Simulation summary

beta-CdUO₄, (010) face, 3.5 Å thin film
functional: DFT (r2SCAN)
surface energy: 0.5 J/m²

SrZnSb2 in I4/mmm, (100) surface, 8.7 Å film
functional: DFT (PBEsol)
surface energy: 0.6 J/m²

Au₂ScMg in Fm-3m, cubic, (110) face, 7.0 Å thin film
functional: r2SCAN+SOC
remark: doubtful: it includes the strain energy of another functional's geometry
surface energy: 1.1 J/m²

PtAu3 in Pmmm, (110) surface, 11.6 Å film
functional: WC
remark: doubtful: it includes the strain energy of another functional's geometry
surface energy: 1.2 J/m²

Mo₃GeSi₅ in Imm2, orthorhombic, (010) face, 4.8 Å thin film
functional: hybrid DFT (HSE06)
remark: doubtful: it includes the strain energy of another functional's geometry
surface energy: 3.0 J/m²

HgBa₂O₂Br₂ in C2/m, monoclinic, (010) face, 4.2 Å thin film
functional: mBEEF
remark: doubtful: it includes the strain energy of another functional's geometry
surface energy: 0.3 J/m²

AgIr₂Mg₃ in P4/mmm, tetragonal, (110) face, 4.5 Å thin film
functional: DFT (r2SCAN)
surface energy: 1.4 J/m²

Zr₅C₄N in Immm, orthorhombic, (010) face, 4.6 Å thin film
functional: DFT (r2SCAN)
surface energy: 1.8 J/m²